[r2SCAN meta-GGA] a-InGaZnO4 (cooling rate 3 K/ps), Zn atom (bonded to 4 O; 3.74 Å from the defect) at an O vacancy holding two H (charge +2; as one H on metal and a hydroxyl; the missing O was bonded to 2 In, 1 Ga and 1 Zn; nearest metals Ga at 1.9 Å, Zn at 2.1 Å, In at 2.3 Å, In at 2.5 Å and Zn at 3.3 Å) (remark: such values missed their lab check; a learned potential made the glass): ⁶⁷Zn quadrupole coupling C_Q (eQV_zz/h) = -11.4 MHz, EFG asymmetry parameter η = 0.44